First-principles data

With r²SCAN, we obtain for monoclinic Bi2WO6 (space group C2/m) (remark: doubtful) a directional harmonic mean hole mass ⟨1/m_h*⟩⁻¹ of 1.986 m_e.

With rVV10, we obtain for rhombohedral TiSHCl (space group R3m) (under biaxial strain of -1.6% in the (0001) plane) a directional harmonic mean hole mass ⟨1/m_h*⟩⁻¹ of 1.098 m_e, a strain energy E_s of 5.536 meV/atom and a mean in-plane stress σ_∥ (positive = tensile) of -3.801 GPa.

Calculations on rhombohedral LiNCO (space group R3m) with PBEsol (remark: doubtful) yield a directional harmonic mean hole mass ⟨1/m_h*⟩⁻¹ of 2.176 m_e.

Calculations on PbHg3S2Se2 (space group Pmm2) (Amm2 order) with LDA yield a directional harmonic mean hole mass ⟨1/m_h*⟩⁻¹ of 1.625 m_e.

Calculations on cubic K3NaNb4O12 (space group Im-3m) (under biaxial strain of -1.2% in the (111) plane) with r²SCAN (remark: doubtful: the result may have an error that comes from the set-up or the analysis) yield a directional harmonic mean hole mass ⟨1/m_h*⟩⁻¹ of 1.505 m_e.

Calculations on tetragonal Rb2GeBr2I2 (space group I4/mmm) with PBEsol yield a directional harmonic mean hole mass ⟨1/m_h*⟩⁻¹ of 0.147 m_e, a VRH shear modulus G of 6.99 GPa, a modulus of elasticity (Hill average) of 18.37 GPa, a C11 of 41.43 GPa and a C12 of 7.81 GPa.

Calculations on monoclinic NaO2I (space group C2/c) with PBEsol yield a directional harmonic mean hole mass ⟨1/m_h*⟩⁻¹ of 2.829 m_e, a VRH shear modulus G of 13.58 GPa, a modulus of elasticity (Hill average) of 35.66 GPa, a polycrystalline Poisson's ratio ν (Hill average) of 0.313 and a longitudinal sound velocity v_l (polycrystalline) of 3.268 km s⁻¹.

Calculations on Ba2MnB2O6 (space group C2/m) (spins ferromagnetic) with HSE06 (remark: doubtful) yield a directional harmonic mean hole mass ⟨1/m_h*⟩⁻¹ of 1.533 m_e.

Calculations on C4H11NO2Se (space group Pmn21) (on the lattice of C4H11NO2S) with TASK yield a directional harmonic mean hole mass ⟨1/m_h*⟩⁻¹ of 1.458 m_e.

With r²SCAN, we obtain for cubic Y2Si2O7 (space group Fd-3m) (under uniaxial strain of -0.5% in the [110] direction) (remark: doubtful) a directional harmonic mean hole mass ⟨1/m_h*⟩⁻¹ of 1.492 m_e.

With rVV10, we obtain for monoclinic C8H20Cl4Se2Sn (space group P21/c) (at 1 gigapascals) (remark: doubtful) a directional harmonic mean hole mass ⟨1/m_h*⟩⁻¹ of 2.531 m_e.

With LDA, we obtain for C22H18O2 (space group P-1) (at 4 GPa) (remark: doubtful) a directional harmonic mean hole mass ⟨1/m_h*⟩⁻¹ of 3.030 m_e.

With r²SCAN, we obtain for orthorhombic B4P3As (space group Amm2) a directional harmonic mean hole mass ⟨1/m_h*⟩⁻¹ of 0.256 m_e, a VRH shear modulus G of 164.0 GPa, a modulus of elasticity (Hill average) of 368.5 GPa, a polycrystalline Poisson's ratio ν (Hill average) of 0.123 and a theoretical Vickers hardness (H_v, empirical model) of 24.77 GPa.

With HSE06, we obtain for Ta4Ru2NiPdSn4 (space group I-4) (remark: doubtful) a directional harmonic mean hole mass ⟨1/m_h*⟩⁻¹ of 0.561 m_e.

Calculations on LiTaS3 (space group Pnma) with PBEsol (remark: doubtful: the gap is so narrow that the bands may be inverted) yield a directional harmonic mean hole mass ⟨1/m_h*⟩⁻¹ of 0.600 m_e.

With AK13, we obtain for orthorhombic Cu4Al4Se7S (space group Imm2) a directional harmonic mean hole mass ⟨1/m_h*⟩⁻¹ of 0.727 m_e.

Calculations on monoclinic C16H10ZnN4S4 (space group C2) (+2% equibiaxial strain in (010), other strain components zero) with r²SCAN+D3(BJ)-ATM yield a directional harmonic mean hole mass ⟨1/m_h*⟩⁻¹ of 4.439 m_e, a strain energy E_s of 0.607 meV/atom and a mean in-plane stress σ_∥ (positive = tensile) of 0.394 GPa.

With PBEsol, we obtain for NaTlZn2P2 (space group P-3m1) a directional harmonic mean hole mass ⟨1/m_h*⟩⁻¹ of 0.193 m_e, a VRH shear modulus G of 27.97 GPa, a modulus of elasticity (Hill average) of 69.95 GPa, a C11 of 136.4 GPa and a C12 of 47.19 GPa.

Calculations on tetragonal Ba2AsH (space group P4/nmm) with vdW-DF3-opt2 yield a directional harmonic mean hole mass ⟨1/m_h*⟩⁻¹ of 0.367 m_e, a VRH shear modulus G of 19.04 GPa, a modulus of elasticity (Hill average) of 48.59 GPa, a C11 of 59.12 GPa and a C12 of 28.26 GPa.

Calculations on MgIn2Se2Te2 (space group C2) with LDA (remark: doubtful) yield a directional harmonic mean hole mass ⟨1/m_h*⟩⁻¹ of 0.252 m_e.

Calculations on pyrite-type GeN2 (space group Pa-3) with r²SCAN (remark: doubtful) yield a directional harmonic mean hole mass ⟨1/m_h*⟩⁻¹ of 0.491 m_e.

Calculations on orthorhombic SrSnOSe2 (space group P212121) with PBEsol yield a directional harmonic mean hole mass ⟨1/m_h*⟩⁻¹ of 0.555 m_e.

Calculations on rhombohedral Be2Zn5S7 (space group R3m) with PBEsol yield a directional harmonic mean hole mass ⟨1/m_h*⟩⁻¹ of 0.513 m_e.

Calculations on orthorhombic Pb4SnSe2Te3 (space group Imm2) (under biaxial strain of +1.5% in the (010) plane) with PBEsol (remark: doubtful: the gap is so narrow that the bands may be inverted) yield a directional harmonic mean hole mass ⟨1/m_h*⟩⁻¹ of 0.092 m_e.